HBr adsorbed on a freestanding MoS2 monolayer with one S vacancy per 16 top-layer S sites, molecularly adsorbed at 0.72 per nm² by r2SCAN+rVV10 → net atoms-in-molecules (Bader) charge on the adsorbate -0.05 e, VL shift upon adsorption 0.16 eV
SiH4 adsorbed on TiN(111) with a full monolayer of NH at the next N lattice sites, molecularly adsorbed at 1.08 per nm² by r2SCAN+rVV10 (remark: an idealized termination) → net atoms-in-molecules (Bader) charge on the adsorbate 0.00 e, change in surface work function due to the adsorbate 0.05 eV
atomic Cu adsorbed on Al-terminated θ-CuAl2(001) precovered with 5.5 Cl per nm², 1.46 nm² cell by rev-vdW-DF2 (remark: the surface itself rearranges; an adsorbed atom has sunk below the surface) → net QTAIM charge on the adsorbate -1.61 e, ΔΦ (after minus before adsorption) 0.04 eV, highest harmonic wavenumber of the adsorbate 209 cm-1
Rh(hfac)(CO) adsorbed on Rh(211), hfac: hexafluoroacetylacetonate by rev-vdW-DF2 → net QTAIM charge on the adsorbate -0.81 e, Δφ on adsorption at 1.78 nm² per adsorbate 0.47 eV, highest harmonic wavenumber of the adsorbate 3072 cm-1
OH adsorbed on a bare TiSi2 (C54) (001) slab, molecularly adsorbed at 0.64 per nm² by r2SCAN+rVV10 (remark: the thin slab distorts; the surface is metastable, as it has a lower form) → net atoms-in-molecules (Bader) charge on the adsorbate -0.60 e, change in surface work function due to the adsorbate -0.05 eV, absolute Hirshfeld spin moment of the adsorbate 0.00 μ_B
adsorbed Al(C2H5)Cl on Al/Sc-terminated Al3Sc(111) by rev-vdW-DF2 → net QTAIM charge on the adsorbate -0.35 e, Δφ on adsorption at 1.16 nm² per adsorbate -0.02 eV, highest harmonic wavenumber of the adsorbate 2977 cm-1
adsorbed Rh(CH2CHCH2) on Al/Rh-terminated RhAl(110) by rev-vdW-DF2 → net QTAIM charge on the adsorbate -0.65 e, Δφ on adsorption at 1.01 nm² per adsorbate -0.65 eV, highest harmonic wavenumber of the adsorbate 3105 cm-1
surface-bound CH3CH2CH on aluminum-terminated Al3Ti(110) by rev-vdW-DF2 → net QTAIM charge on the adsorbate -1.46 e, Δφ on adsorption at 1.4 nm² per adsorbate -0.16 eV, highest harmonic wavenumber of the adsorbate 3005 cm-1